{"compound": "tetragonal rutile tin(IV) oxide", "system": "zinc-fluorine pair (ZnSn–FO), charge -1, atom: F with 2 Sn at 2.10 to 2.13 Å, 1 Zn at 2.37 Å and 1 O at 2.67 Å, part of the defect", "method": "r²SCAN ΔSCF", "remark": "such values missed their lab check, which had only other elements", "core-level F 1s binding-energy shift (relative to F on O's site at charge +1) [eV]": -1.30, "initial-state part of the F 1s shift (relative to F on O's site at charge +1) [eV]": -1.39, "final-state (screening) part of the F 1s shift (relative to F on O's site at charge +1) [eV]": 0.09}
{"compound": "rutile GeO2", "space_group": "P42/mnm", "system": "As on Ge's site next to F on O's site, charge 0, atom: F with 2 Ge at 1.90 to 1.94 Å, 1 As at 2.31 Å and 2 O at 2.44 to 2.45 Å, part of the defect", "method": "HSE06 ΔSCF on r²SCAN geometries", "remark": "such values missed their lab check, which had only other elements", "core-level F 1s binding-energy shift (relative to F on O's site at charge +1) [eV]": -1.11}
{"compound": "bare RuAl(110)", "system": "F atom (bonded to Al of the surface) of reacted CF2 (split into CF (on Ru) and F (on Al)), coverage 1.00 per nm²", "method": "r²SCAN ΔSCF on r²SCAN+rVV10 geometries", "remark": "not checked against measurements; other products may be lower", "core-level F 1s binding-energy shift (relative to F bonded to C in gaseous CF2, after adding the adsorbate-free surface's work function) [eV]": -6.55, "initial-state part of the F 1s shift (relative to F bonded to C in gaseous CF2, after adding the adsorbate-free surface's work function) [eV]": -2.48, "final-state (screening) part of the F 1s shift (relative to F bonded to C in gaseous CF2, after adding the adsorbate-free surface's work function) [eV]": -4.07}
{"compound": "adsorbate-free Mo(110)", "system": "F atom (bonded to 3 Mo of the surface; one of 3 alike) of the adsorbed product of the step WF4* → WF3* + F* (earlier: WF6 dissociates at its bond to F, then the fragment gives F to the face), coverage 0.89 per nm²", "method": "PBEsol ΔSCF on r²SCAN+rVV10 geometries", "remark": "not checked against measurements; the product may have lower forms", "core-level F 1s binding-energy shift (relative to F bonded to W in gaseous WF6, after adding the adsorbate-free surface's work function) [eV]": -3.93}